DFT results

We ran DFT-HSE06 on the (0001) surface of Pd3Se2 [R32] (5.2 Å film) and found that its work function φ is 5.46 eV.
When the (100) surface of CaCo2P2 [P4/nmm] (7.7 Å film) is calculated with DFT-PBEsol, the work function φ is 3.93 eV.
When TaRh$_2$(0 0 1) surface [No. 141] (17.9 Å thin film) is calculated with DFT-HSE06, the work function φ is 4.76 eV.
We ran HISS+SOC on RuRh$_2$Pt(1 0 0) surface [No. 139] (5.7 Å thin film) and found that its work function φ is 5.02 eV.
We ran DFT-HSE06 on ordered Hf$_{0.8}$Ti$_{0.2}$N(0 0 1) surface [No. 87] (6.7 Å thin film) and found that its work function φ is 2.05 eV.
We ran DFT-PBEsol on Ca$_2$Pd$_2$Ge(1 0 0) surface [No. 15] (9.4 Å thin film) and found that its work function φ is 3.03 eV.
When the (10-10) surface of NbCoP [P-62m] (5.2 Å film) is calculated with DFT-PBEsol, the work function φ is 3.96 eV.
We ran vdW-DF2 on Ru$_3$PtGa$_4$(10$\bar{1}$0) surface [No. 166] (4.9 Å thin film) and found that its work function φ is 4.76 eV.